First-principles data

[r²SCAN] m-HfO2, strontium–nitrogen defect pair (SrHf–NO), net charge -1, at the O lattice position having 3 Hf atoms 2.04 to 2.14 Å away: Hf Bader charge (one atom, 2.4 Å from the defect center) = 2.55 e, O Bader charge (one atom, 2.5 Å from the defect center) = -1.28 e, Hf Bader charge (one atom, 2.6 Å from the defect center) = 2.56 e, mean Bader charge on the 2 O atoms in the lower-valued of 2 groups at 2.7 Å from the defect centre = -1.31 e, net Bader charge of one oxygen atom located 2.7 Å from the center of the defect, for the higher-valued of 2 kinds of site there = -0.96 e, mean QTAIM charge q(O) of 2 atoms 3.0 Å from the centre of the defect = -1.33 e